DFT results

Nb at the Mo(110)/TaN(0001) coincidence interface with N-terminated WC-type TaN, 1 solute per 1.05 nm², 15:14 surface unit cell match, twist angle 0.4°, TaN strain 1.4% and -0.7%
functional: r2SCAN
remark: not checked against measurements; an idealized interface, with no sites tried inside the TaN; the fracture surfaces are metastable
fracture-surface segregation energy of a solute from a substitutional site in bulk Mo to the TaN fracture surface, negative if bound: -2.40 eV

Ni at the coincidence interface of Mo(110) with N-terminated wurtzite AlN(000-1), one solute atom per 0.84 nm², matched at 6:5 surface cells, rotated by 19.5°, AlN strained by 1.4% and -0.6%
functional: r2SCAN
remark: not checked against measurements; an idealized interface, with no sites tried inside the AlN
free-surface segregation energy of a solute from a substitutional site in bulk Mo to the Mo fracture surface (negative if bound): -0.82 eV

Ir at the Mo(001)/TiN(001) coincidence interface, 1 solute per 0.79 nm², 8:9 surface unit cell match, twist angle 45°, TiN strain -0.7% and -0.7%
functional: r2SCAN
remark: not checked against measurements; an idealized interface, with no sites tried inside the TiN; may not be fully relaxed
fracture-surface segregation energy of a solute from a substitutional site in bulk Mo to the TiN fracture surface, negative if bound: 2.52 eV

Pd-segregated Mo(110)/Ru(0001) coincidence interface, A = 1.05 nm² per solute, coincidence lattice of 15:16 surface meshes, azimuthal rotation 24.7°, Ru strained by 3% and 0.9%
functional: r2SCAN
remark: not checked against measurements; an idealized interface, with no sites tried inside the Ru
free-surface segregation energy of a solute from a substitutional site in bulk Mo to the Mo fracture surface (negative if bound): -1.33 eV